Task: estimate the r2SCAN+rVV10, corrected for spin-orbit coupling result for CoO6Ta2 in P42/mnm, No. 136.
Answer: heat of formation -2.73 eV per atom

Q: What does DFT-PBE give for spinel Mn2O4Zn?
A: The heat of formation is -1.61 eV per atom.
Experimentally, it has a formation enthalpy of -1337 kJ/mol (hetaerolite, 298.15 K).

Q: What does rev-vdW-DF2 give for rock-salt ClRb in Fm-3m, No. 225?
A: The heat of formation is -2.12 eV per atom.
Experimentally, it has a formation enthalpy of -430.5 kJ/mol (298 K).

Task: estimate the SCAN result for tetragonal AuCsI3 perovskite in I4/mmm, No. 139.
Answer: heat of formation -0.84 eV per atom